Computed values

Crystal, Symmetry, System, Functional, Density of states within about 0.4 eV of the Fermi level [states/eV per atom]
PdCu4, P4_2/m, "+2.4% biaxial strain in the (001) plane, other dimensions held", v2-sregTM, 0.325